[r2SCAN+rVV10 with HSE06 band edges] Nb3SBr7 (P3m1), interstitial H: charge-state transition level (+1/0) referenced to the VBM = 0.66 eV, charge-state transition level (+1/0) under the CBM = 0.94 eV, charge-state transition level (0/-1) referenced to the VBM = 1.33 eV, charge-state transition level (0/-1) under the CBM = 0.28 eV
[r²SCAN] GeSbV6(100) (Pm-3, no. 200), top layer a half-occupied layer of V, then V2Sb: work function = 3.89 eV
[r2SCAN+rVV10 with HSE06 band edges] C11H10Cu2I2N2S (P-1), P on N's site, site 2i at 0.13 0.42 0.38, in equilibrium with the phases into which the crystal would decompose: energy of formation for net charge 0 with the electron chemical potential at the VBM = -0.02 eV
[r²SCAN] diamond cubic silicon (Fd-3m, no. 227), As–B complex (As_Si–B_Si): E_rel (lowest found at r = 3.85 Å, q = 0, zero at the nearest pair) = -0.01 eV, E_rel (lowest found at r = 4.52 Å, q = 0, zero at the nearest pair) = 0.05 eV, E_rel (lowest found at r = 5.45 Å, q = 0, zero at the nearest pair) = 0.09 eV
[r²SCAN] La2Pd4InSn3 (P-4m2), (100) surface, ending in LaPd2Sn2 over LaPd2InSn: work function = 4.08 eV
[r²SCAN] BiCuO3 (Pnma, no. 62), Bi_Cu + Cu_Bi antisite pair, charge: 0 (remark: ends as another defect, in which an exchanged atom lies far from the site that it was given): defect formation energy E_form of a closely spaced antisite pair = 2.14 eV
[HSE] CdGaSbSe (R3m), Cd vacancy (remark: further charges may be stable): charge-state transition level (-1/-2) referenced to the VBM = 0.36 eV, charge-state transition level (-1/-2) under the CBM = 0.60 eV
[DD-RSH-CAM] h-boron nitride (P6_3/mmc, no. 194), Li incorporated on the B sublattice (Li_B): luminescence band width at 300 K for capture of an electron by the defect with charge 0 = 0.71 eV
[HSE] Fe5K17O16(010) (Cm, no. 8), top layer K, then K and O, from the bulk band edges: CBM depth below vacuum = -0.88 eV
[HSE] Ca2N4TiZr(10-1) (P2/m, no. 10), top layer N, then CaZr, from the bulk band edges: CBM depth below vacuum = 2.30 eV
[HSE] Ga2MgN4Si (I-42m, no. 121), vanadium incorporated on the Mg sublattice: charge-state transition level (+2/+1) referenced to the VBM = 1.07 eV, charge-state transition level (+2/+1) under the CBM = 3.12 eV, charge-state transition level (+1/0) referenced to the VBM = 3.19 eV, charge-state transition level (+1/0) under the CBM = 1.00 eV
[HSE] niobium trisulfide (P2_1/c, no. 14), F incorporated on the S sublattice (F_S), 4e site (0.13, 0.07, 0.92) (remark: further charges may be stable): charge-state transition level (0/-1) referenced to the VBM = 0.76 eV, charge-state transition level (0/-1) under the CBM = 0.34 eV